DFT results

[r²SCAN] hexagonal Ti5Si3C (11-22) surface [P6_3/mcm, no. 193]: surface energy = 2.2 J/m2
[r²SCAN] ZrTiCo4 [F-43m], (311) surface: surface energy = 2.4 J/m2